formula  system  method  remark  result
amorphous SiO2 with 2.1 OSiMe3 and 2.1 OH per nm²  etch step (*O)3Si(OSi(CH3)3) + H2O(g) → (*O)2Si(OH)(OSi(CH3)3) + *OH (H2O breaking the Si-O back bond), at the Si that starts bonded to O at 1.59, O at 1.61, O at 1.65 and O at 1.65 Å, whose 1.65 Å bond breaks, 1.45 nm² cell  transition-state theory on HSE06-D3(BJ)//r2SCAN+rVV10  r2SCAN+rVV10 missed its lab check on barriers; one patch of a glass that a learned potential made; one site of one small amorphous model  decadic logarithm of the barrier-crossing frequency per vacant site in s⁻¹ from the gas at 1 Torr and 25 °C -14.4; decadic logarithm of the barrier-crossing frequency per vacant site in s⁻¹ from the gas at 1 Torr and 250 °C -7.6; decadic logarithm of the barrier-crossing frequency per vacant site in s⁻¹ from the gas at 1 Torr and 600 °C -3.9; log10(k/s⁻¹) for barrier crossing from the adsorbed state at 25 °C -9.2; log10(k/s⁻¹) for barrier crossing from the adsorbed state at 250 °C -0.6; log10(k/s⁻¹) for barrier crossing from the adsorbed state at 600 °C 3.9
Ge(110) with one F bonded to every outermost Ge atom  etch step (*Ge)GeF3 + H(g) → *Ge• + GeHF3(g) (H• breaking the last Ge-Ge back bond; once the site has reacted with 2 F2), in-plane supercell area: 1.36 nm2  transition-state theory on rev-vdW-DF2//r2SCAN+rVV10  r2SCAN+rVV10 missed its lab check on barriers; a barrierless path may exist; semilocal DFT tends to lower or remove radicals' barriers  common logarithm of the reaction frequency per free site in s⁻¹ at 25 °C, gas supplied at 1 Torr 1.8; common logarithm of the reaction frequency per free site in s⁻¹ at 250 °C, gas supplied at 1 Torr 3.2; common logarithm of the reaction frequency per free site in s⁻¹ at 600 °C, gas supplied at 1 Torr 4.0